Compound	Symmetry	System	Functional	Result
Hf3Si2	P4/mbm	Pd substituting for Si, 12.5% Pd	WC	density of electronic states g(E) within roughly 0.4 eV on either side of the Fermi level 0.755 states/eV per atom
Sr$_4$P$_2$ClBr	P2/m	neutral lithium at an interstitial site, 32 atoms per supercell	HSE06	computed maximum gap around the Fermi energy 2.044 eV; computed E$_{LUMO}$ − E$_{HOMO}$ 0.000 eV
Al$_3$Ga$_5$N$_6$As$_2$	P3m1	germanium-for-arsenic substitution (next to 4 Ga), substituted fraction x = 1/6	MS1	density of electronic states g(E) within roughly 0.4 eV on either side of the Fermi level 0.100 states/eV per atom
Co3Sn2Se2	R-3m	Te substituting for Se, 1 in 8	r2SCAN	density of electronic states g(E) within roughly 0.4 eV on either side of the Fermi level 0.489 states/eV per atom; spin polarization near E$_F$ -31.81 %; total spin magnetic moment of the cell 14.15 μ_B; maximum local spin moment 1.269 μ_B